Computed values

At the transition-state theory on rev-vdW-DF2//r²SCAN+rVV10 level, the reaction [S]* + HfCp2Me2 → Me* + [S]Hf(C5H5)2Me* (HfCp2Me2 = bis(cyclopentadienyl)dimethylhafnium) at a full inhibitor layer of butanethiol (bound by BuSH → C4H9* + S* + ½ H2; 2.7 per nm²) on bare W(110) (1.48 nm² cell, gas at 10 Pa) (remark: not checked against measurements; from a constrained structure, not a true saddle; with estimated vibrations) shows a Arrhenius activation energy of the reaction from the adsorbed state (250 °C) of 1.34 eV, a log10 of the rate constant of the reaction from the adsorbed state in s⁻¹ (250 °C) of -2.9, a log10 of the reverse rate constant in s⁻¹ (250 °C) of 11.0 and a log10 of the forward rate per site in s⁻¹, ignoring the reverse reaction (250 °C) of -11.0.

According to transition-state theory on HSE06-D3(BJ)//r²SCAN+rVV10, the reaction O-H* + Hf(NMe2)4 → O-Hf(NMe2)3* + HNMe2 (Hf(NMe2)4 = tetrakis(dimethylamido)hafnium) at a full inhibitor layer of 2,2,6,6-tetramethyl-3,5-heptanedione (enol) (bound by Hthd + OH* → C11H19O2* + H2O; 1.4 per nm²), less one molecule per cell, on amorphous SiO2 with 4.1 OH per nm² (1.45 nm² cell, gas at 10 Pa) (remark: not checked against measurements; from a constrained structure, not a true saddle; one patch of a glass that a learned potential made; the slab has a lower form; with estimated vibrations) has a Arrhenius activation energy of the reaction from the adsorbed state (250 °C) of 0.18 eV, a log10 of the rate constant of the reaction from the adsorbed state in s⁻¹ (250 °C) of 11.4 and a log10 of the reaction probability per collision (250 °C) of -0.9.

At the transition-state theory on optB88-vdW//r²SCAN+rVV10 level, the reaction C6H13S* + H2O → HexSH + OH* at a full inhibitor layer of hexanethiol (bound by HexSH + OH* → C6H13S* + H2O; 4.2 per nm²) on a-HfO2 (6.7 OH/nm²) (1.19 nm² periodic slab, gas held at 10 Pa) (remark: r2SCAN+rVV10 missed its lab check on layers' densities and losses; one patch of a glass that a learned potential made) shows a Arrhenius activation energy of the reaction from the adsorbed state (250 °C) of 0.85 eV, a log10 of the rate constant of the reaction from the adsorbed state in s⁻¹ (250 °C) of 4.8, a log10 of the reverse rate constant in s⁻¹ (250 °C) of 12.9 and a log10 of the reaction probability per collision (250 °C) of -5.9.

At the transition-state theory on optB88-vdW//r²SCAN+rVV10 level, the reaction Ru(tmm)(CO)3 → Ru(tmm)(CO)2* + CO* (Ru(tmm)(CO)3 = tricarbonyl(trimethylenemethane)ruthenium) at a full inhibitor layer of benzotriazole (bound by benzotriazole → C6H4N3* + ½ H2; 5.0 per nm²), less one molecule per cell, on clean (100)-oriented TiN surface (1.78 nm² periodic slab, gas held at 10 Pa) (remark: not checked against measurements; a higher saddle may lie on the way; from a constrained structure, not a true saddle; with estimated vibrations) shows a Arrhenius activation energy of the reaction from the adsorbed state (250 °C) of 3.08 eV, a log10 of the rate constant of the reaction from the adsorbed state in s⁻¹ (250 °C) of -18.4, a log10 of the reverse rate constant in s⁻¹ (250 °C) of 0.3 and a log10 of the forward rate per site in s⁻¹, ignoring the reverse reaction (250 °C) of -27.4.

At the transition-state theory on HSE06-D3(BJ)//r²SCAN+rVV10 level, the reaction N-H* + Ru(EtCp)2 → N-Ru(EtCp)* + EtCpH (Ru(EtCp)2 = bis(ethylcyclopentadienyl)ruthenium) at a full inhibitor layer of trichloro(propyl)silane (bound by Si(nPr)Cl3 + H* → SiC3H7Cl2* + HCl; 2.6 per nm²), less one molecule per cell, on a-Si3N4 slab terminated by NH2 (4.3 nm⁻²) and NH (4.3 nm⁻²) (1.16 nm² periodic slab, gas held at 10 Pa) (remark: not checked against measurements; its edge-sharing tetrahedra may be unusually reactive; one patch of a glass that a learned potential made; the slab has a lower form; with estimated vibrations) shows a Arrhenius activation energy of the reaction from the adsorbed state (250 °C) of 3.73 eV, a log10 of the rate constant of the reaction from the adsorbed state in s⁻¹ (250 °C) of -23.0, a log10 of the reverse rate constant in s⁻¹ (250 °C) of 6.3 and a log10 of the reaction probability per collision (250 °C) of -34.6.

According to transition-state theory on rev-vdW-DF2//r²SCAN+rVV10, the reaction Ru(tmm)(CO)3 → C7H5O3Ru* + H* (by C-H scission; Ru(tmm)(CO)3 = tricarbonyl(trimethylenemethane)ruthenium) at a full inhibitor layer of pentanenitrile (bound by BuCN → C5H8N* + ½ H2; 2.5 per nm²) on Ru (0001), bare (1.57 nm² periodic slab, gas held at 10 Pa) (remark: not checked against measurements; with estimated vibrations) has a Arrhenius activation energy of the reaction from the adsorbed state (250 °C) of 1.06 eV, a log10 of the rate constant of the reaction from the adsorbed state in s⁻¹ (250 °C) of 2.2, a log10 of the reverse rate constant in s⁻¹ (250 °C) of 9.1 and a log10 of the reaction probability per collision (250 °C) of -10.6.

At the transition-state theory on optB88-vdW//r²SCAN+rVV10 level, the reaction HfCp(NMe2)3 → C11H22HfN3* + H* (by C-H scission; HfCp(NMe2)3 = (cyclopentadienyl)tris(dimethylamido)hafnium) at a full inhibitor layer of ethanol (bound by EtOH → C2H5O* + ½ H2; 4.7 per nm²) on bare Cu(111) (1.48 nm² cell, gas at 10 Pa) (remark: not checked against measurements; the inhibitors move aside, over an unknown barrier; with estimated vibrations) shows a Arrhenius activation energy of the reaction from the adsorbed state (250 °C) of 1.17 eV, a log10 of the rate constant of the reaction from the adsorbed state in s⁻¹ (250 °C) of 1.5 and a log10 of the reaction probability per collision (250 °C) of -11.2.

According to transition-state theory on r²SCAN+rVV10, the reaction O-H* + MoO2Cl2 → O-MoO2Cl* + HCl at a full inhibitor layer of butanoic acid (bound by nPrCOOH + OH* → C4H7O2* + H2O; 4.5 per nm²) on a-Al2O3 (7.2 OH/nm²) (1.11 nm² periodic slab, gas held at 10 Pa) (remark: not checked against measurements; from a constrained structure, not a true saddle; one patch of a glass that a learned potential made; the constraint may raise the top; the slab has a lower form; the true top may be higher; with estimated vibrations) has a Arrhenius activation energy of the reaction from the adsorbed state (400 °C) of 2.17 eV, a log10 of the prefactor of the reaction from the adsorbed state in s⁻¹ (400 °C) of 12.4, a log10 of the rate constant of the reaction from the adsorbed state in s⁻¹ (400 °C) of -3.9 and a log10 of the reaction probability per collision (400 °C) of -17.8.

According to transition-state theory on HSE06-D3(BJ)//r²SCAN+rVV10, the reaction O-H* + Hf(NMe2)4 → O-Hf(NMe2)3* + HNMe2 (Hf(NMe2)4 = tetrakis(dimethylamido)hafnium) at a full inhibitor layer of acetylacetone (enol) (bound by Hacac + OH* → C5H7O2* + H2O; 3.0 per nm²) on hydroxylated m-ZrO2(-111) slab carrying 4.5 bridging OH per nm² (1.33 nm² periodic slab, gas held at 10 Pa) (remark: not checked against measurements; a higher saddle may lie on the way; an unconfirmed saddle; with estimated vibrations) has a Arrhenius activation energy of the reaction from the adsorbed state (250 °C) of 2.77 eV, a log10 of the rate constant of the reaction from the adsorbed state in s⁻¹ (250 °C) of -19.6 and a log10 of the reaction probability per collision (250 °C) of -34.4.

At the transition-state theory on optB88-vdW//r²SCAN+rVV10 level, the reaction C6H11O* + H2 → C6H12O + H* at a full inhibitor layer of 3-hexyne (bound by hexyne + H* → C6H11*; 2.8 per nm²) on Cu2O(100) model of the Cu native oxide, with 5.6 bridging OH sites per nm² (1.43 nm² periodic slab, gas held at 10 Pa) (remark: r2SCAN+rVV10 missed its lab check on layers' densities and losses; an unconfirmed saddle; with estimated vibrations) shows a Arrhenius activation energy of the reaction from the adsorbed state (250 °C) of 1.04 eV, a log10 of the rate constant of the reaction from the adsorbed state in s⁻¹ (250 °C) of 1.8 and a log10 of the reaction probability per collision (250 °C) of -11.3.